| Crystal | Space group | System | Functional | Magnetization M [μB per atom] |
|---|---|---|---|---|
| Ba2Cu2CoO2S2 | I4/mmm | under 6 GPa pressure | DFT-LDA | 0.19 |
| CuBi2F8 | C2/m | - | r2SCAN+rVV10 | 0.09 |
| EuCa3Zn2 | P4mm | - | DFT (r2SCAN) | 1.23 |
| DyPtSi3 | I4mm | - | HSE12s | 1.01 |